crystal & symmetry & method & result \\
\hline
EuGa2As2O7 & R32, No. 155 & DFT-r2SCAN & magnetic moment at the Eu site 6.79 Bohr magnetons \\
Co2Ni & I4/mmm & DFT-r2SCAN & magnetic moment at the Co site 1.98 Bohr magnetons; magnetic moment at the Ni site 0.77 Bohr magnetons \\
BaNp2S4 & Cmcm, No. 63 & r²SCAN+rVV10 & magnetic moment at the Np site 3.59 Bohr magnetons \\
Cs4CeAc3Se8 & R-3m, No. 166 & r²SCAN+rVV10 & magnetic moment at the Ce site 1.02 Bohr magnetons \\
Na2Ba3PaS6 & C2/m, No. 12 & r²SCAN+rVV10 & magnetic moment at the Pa site 0.94 Bohr magnetons \\
K3Pu2VS6 & C2/m & DFT-r2SCAN & magnetic moment at the Pu site 4.56 Bohr magnetons; magnetic moment at the V site 2.26 Bohr magnetons \\
CrCo5 & Amm2, No. 38 & DFT-r2SCAN & magnetic moment at the Cr site -2.10 Bohr magnetons \\
Rh2MnAl & P4/mmm, No. 123 & DFT-r2SCAN & magnetic moment at the Rh site 0.33 Bohr magnetons; magnetic moment at the Mn site 3.79 Bohr magnetons; magnetic moment at the Al site -0.06 Bohr magnetons \\
Cs2PaCl2F4 & C2/m, No. 12 & r²SCAN+rVV10 & magnetic moment at the Pa site 0.77 Bohr magnetons \\
BaSr3Zn & C2/m, No. 12 & DFT-r2SCAN & magnetic moment at the Ba site 0.05 Bohr magnetons; magnetic moment at the Zn site 0.24 Bohr magnetons \\
GdNi2Ir3 & P6/mmm, No. 191 & DFT-r2SCAN & magnetic moment at the Gd site 7.03 Bohr magnetons; magnetic moment at the Ni site -0.05 Bohr magnetons; magnetic moment at the Ir site -0.06 Bohr magnetons \\
C16H12FeN6S4 & P21/c & r²SCAN+rVV10 & magnetic moment at the Fe site 3.56 Bohr magnetons \\
MnP5O15 & P21/m & r²SCAN+U+rVV10 & magnetic moment at the Mn site 2.53 Bohr magnetons \\
Eu2O2Te & I4/mmm, No. 139 & DFT-r2SCAN & magnetic moment at the Eu site 6.12 Bohr magnetons; magnetic moment at the O site -0.11 Bohr magnetons; magnetic moment at the Te site -0.26 Bohr magnetons \\
CaCoP & P4/nmm & r²SCAN+rVV10 & magnetic moment at the Co site 0.56 Bohr magnetons \\
Rb2U3PuO12 & R-3m, No. 166 & DFT-r2SCAN & magnetic moment at the Pu site 3.52 Bohr magnetons \\
Li3Np3TiS8 & R-3m, No. 166 & DFT-r2SCAN & magnetic moment at the Np site 3.52 Bohr magnetons; magnetic moment at the Ti site 0.41 Bohr magnetons \\
C10H14CuN4O12 & P-1 & r²SCAN+rVV10 & magnetic moment at the Cu site 0.69 Bohr magnetons \\
NaAg2PuCl6 & R-3 & r²SCAN+rVV10 & magnetic moment at the Pu site 4.71 Bohr magnetons \\
CsBiCuCl6 & C2 & r²SCAN+rVV10 & magnetic moment at the Cu site 0.59 Bohr magnetons \\
Sc2Fe3Co & R-3m, No. 166 & DFT-r2SCAN & magnetic moment at the Sc site -0.64 Bohr magnetons; magnetic moment at the Fe site 2.62 Bohr magnetons; magnetic moment at the Co site 1.69 Bohr magnetons \\
BaFeAsO & P4/nmm & DFT-r2SCAN & magnetic moment at the O site 0.33 Bohr magnetons \\
Sr4MgIn & P4/mmm, No. 123 & DFT-r2SCAN & magnetic moment at the Mg site -0.03 Bohr magnetons; magnetic moment at the In site 0.09 Bohr magnetons \\
Pu2Ir5B4 & Fmmm, No. 69 & DFT-r2SCAN & magnetic moment at the Pu site 4.96 Bohr magnetons \\
MgCoZn2 & I4/mmm, No. 139 & DFT-r2SCAN & magnetic moment at the Co site 1.37 Bohr magnetons; magnetic moment at the Zn site -0.04 Bohr magnetons \\
Ca3LaZn4 & P4/mmm & DFT-r2SCAN & magnetic moment at the La site 0.11 Bohr magnetons \\
La2Ni3IrSn4 & P-4m2, No. 115 & DFT-r2SCAN & magnetic moment at the Ir site 0.22 Bohr magnetons \\
BaAgF6 & R-3m, No. 166 & DFT-r2SCAN & magnetic moment at the Ag site 0.46 Bohr magnetons; magnetic moment at the F site 0.08 Bohr magnetons \\
MnInCr4Se8 & F-43m, No. 216 & DFT-r2SCAN & magnetic moment at the Mn site 4.28 Bohr magnetons; magnetic moment at the In site 0.04 Bohr magnetons; magnetic moment at the Cr site 3.17 Bohr magnetons \\
Ba6AgP2 & P-31m, No. 162 & r²SCAN+rVV10 & magnetic moment at the Ag site -0.05 Bohr magnetons \\
CaLa2Pd & Cmcm & DFT-r2SCAN & magnetic moment at the Ca site 0.04 Bohr magnetons; magnetic moment at the La site 0.11 Bohr magnetons; magnetic moment at the Pd site 0.03 Bohr magnetons \\
EuHAt & P4/nmm, No. 129 & r²SCAN+rVV10 & magnetic moment at the Eu site 6.71 Bohr magnetons; magnetic moment at the At site -0.04 Bohr magnetons \\